Computed values

Within vdW-DF3-opt2, BaAlN (P4/nmm) is found to have an average volume per atom of 21 A^3/atom.
Within r2SCAN+rVV10, K6InP2 (I4/mcm) is found to have an E_p,mid/E_p,max of the three principal plasma energies of 0.61, a solar absorptance of a flat surface of 74 %, a daylight transmittance at a film thickness of 200 nm of 3 %, a plasmonic FOM (−Re ε/Im ε) at 555 nm of 0.00, a reflectivity at 555 nm of 13 % and a polarization-dependent reflectance difference (555 nm) of 3 points.